crystal  symmetry  functional  result
Al1 Ir2 Th1  R-3m, no. 166  r²SCAN  ρ_calc 14.80 g/cc; E_coh 6.95 eV/atom; Fermi-level density of states 0.488 per eV per atom
Ni1 Te4  I-4m2, no. 119  HSE06  computed band gap E_g 0.00 eV